At the r²SCAN+rVV10 level, CuSrSb (space group No. 109) shows a closest Cu–Sb contact distance of 2.58 Å and a closest Sr–Cu contact distance of 3.41 Å.
At the r2SCAN level, SnGaCaSr (space group No. 38) shows a V/N of 30.7 A^3/atom.